Simulation summary

dried amorphous SiO2 surface exposing strained Si sites (free OH density 1.4 nm⁻²), reaction Ge2H6 → Ge2H5* + H* (with the H going to the surface's O, opening one of the surface's Si-O bonds), simulation cell cross-section 1.45 nm² / r2SCAN+rVV10 (remark: this method missed its lab check on barriers; one patch of a glass that a learned potential made; the slab has a lower form) / E_a from the adsorbed state: 1.32 eV / ΔE_TS (vs. separated reactants): 0.80 eV
chlorine-passivated Si(100)-2×1 surface with one chlorine atom on each dimer atom, etch step (*Si)2(*SiCl)SiCl + H2O(g) → (*Si)2(*SiCl)Si(OH) + HCl(g) (H2O replacing Cl), supercell cross-section 1.18 nm² / HSE06-D3(BJ)//r2SCAN+rVV10 with a CCSD(T) cluster correction (remark: r2SCAN+rVV10 missed its lab check on barriers) / energy barrier from the adsorbed reactants to the transition state: 0.93 eV / transition state energy E_TS referenced to the free reactants: 0.64 eV / E_a,rev (from adsorbed products): 0.41 eV / largest forward energy span between any two states of the reaction profile, including desorption: 0.93 eV